formula  symmetry  system  functional  remark  result
scandium nitride (ScN)  P6̄m2  -  SevenNet-l3i5 (machine-learned potential)  doubtful: the cell is unstable against strain in DFT  single-crystal elastic constant C11 375.1 GPa; single-crystal elastic constant C12 180.9 GPa; single-crystal elastic constant C13 4.54 GPa; single-crystal elastic constant C33 554.8 GPa; single-crystal elastic constant C44 -7.54 GPa
AlBGa₃N₅  R3m  -  r2SCAN meta-GGA  -  calculated VBM–CBM gap 2.92 eV
GaIr₂Ti  I4/mmm  -  r2SCAN meta-GGA  -  formation energy per atom -0.87 eV/atom
xenon tetrafluoride (XeF₄)  I4/m  -  PET-MAD-S 1.6+D3(BJ) (machine-learned potential)  without LO-TO splitting  ω_max(Γ) 532 cm⁻¹
IGZO (InGaZnO₄)  R3m  -1.5% (112̄0) biaxial strain  r2SCAN meta-GGA  -  total energy per atom referenced to zero strain 4.257 meV per atom; ⟨σ∥⟩ (tension positive) -3.712 GPa
Co₃Ir  C2/m  -  PBEsol+SOC  -  net spin moment 1.27 μB per atom
STe₂Zn₃  P3m1  uniaxial [11̄00] strain of -0.5%  Stillinger-Weber (force field)  -  total energy per atom referenced to zero strain 0.207 meV per atom; σ_uniaxial (tensile > 0) -0.519 GPa
NaAuTe2  C2/m  -  r2SCAN meta-GGA  -  cell length a 10.06 Å; b-axis length 4.089 Å; c-axis length 6.907 Å; volumetric mass density 6.229 g cm⁻³; average distance from each atom to its closest neighbor 2.822 Å; conventional unit-cell parameter β 116.9 degrees
AuIn₂Ni₂Pd  Cmmm  -  PET-OMat-S (machine-learned potential)  without LO-TO splitting  ω_max(Γ) 225 cm⁻¹
FeGaNNi₂  P4/mmm  -  PET-OMat-S (machine-learned potential)  without LO-TO splitting  ω_max(Γ) 601 cm⁻¹
Eu2MgZnAl6  C222  +3% biaxial strain in the (100) plane, other dimensions held  HISS  -  spin polarization ratio near the Fermi energy -2.35 %; maximum spin magnetic moment on a single atom 7.006 μB; total energy per atom referenced to zero strain 17.19 meV per atom; ⟨σ∥⟩ (tension positive) 3.901 GPa
Br₆CrCs₂In  Fm3̄m  -  DFT (PBEsol)  not the ground state  conduction-band effective mass 0.41 m0